First-principles data

1. tetragonal V-Ag compound VAg8 (I4/mmm), magnetic moments reversed on every other (110) plane: PBEsol density of states within about 0.4 eV of the Fermi level 0.648 states/eV per atom, largest spin moment on one atom 2.519 μB, energy relative to the ferromagnetic start 57.31 meV per V atom
2. monoclinic niobium manganese selenide (NbMnSe5) (P21/m): PBEsol (remark: not the ground state) density of states within about 0.4 eV of the Fermi level 0.340 states/eV per atom, spin polarisation near the Fermi level 50.55 %, largest spin moment on one atom 3.795 μB